crystal & space group & system & functional & surface energy σ [J/m²] \\
\hline
MnTe₂ (0001) surface & P-3m1 & - & r2SCAN & 0.1 \\
Ti₂Pd₂In (310) surface & P4/mbm & - & r2SCAN & 1.6 \\
MoMn₂C₂ (130) surface & Cmcm & - & r2SCAN & 1.7 \\
Y₇Zn₂H₁₀ (105) surface & I4/mmm & - & r2SCAN & 1.1 \\
ZrTiCr₂Ge₂ (111) surface & Pmn2₁ & - & r2SCAN & 1.9 \\
TaMn6Pd & Amm2 & (102) surface & r2SCAN & 1.8 \\
Mn₂CoZn (100) surface & P4₂/mnm & - & r2SCAN & 1.7 \\
WC-type VN (21-31) surface & - & - & r2SCAN & 3.5 \\
MgHg₇Te₈ (331) surface & F-43m & - & r2SCAN+rVV10 & 0.3 \\
MgZn₃O₄ (31-3) surface & Cm & - & r2SCAN & 1.3 \\
TeS (10-11) surface & P3₁21 & - & r2SCAN+D4 & 0.2 \\
GaSnSb & P63mc & (11-26) surface & r2SCAN+rVV10 & 0.7 \\